DFT results

Formula & System & Theory & Remark & ¹⁷O quadrupole coupling constant (C_Q) [MHz] \\
\hline
a-InGaZnO$_4$ obtained at a quenching rate of 270 K ps⁻¹ & O atom (bonded to 3 In; 3.49 Å from the defect) at interstitial H (charge -1; as a hydroxyl; nearest metals Ga at 2.3 Å, Ga at 2.8 Å, In at 3.3 Å, In at 3.3 Å and In at 3.6 Å) & HSE06 on r2SCAN geometries & such values missed their lab check; a learned potential made the glass; metals trap two of the electrons, and in HSE06 such forms are almost never as stable as charge +1 & 5.28 \\